Compound; Space group; Case; Theory; Calculated electronic band gap [eV]
SnSSe; -; free-standing 2D crystal; HSE06@PBE; 1.6
HgZnSe2(11-20) surface; P3m1; 8.3 Å film; PBEsol; 1.2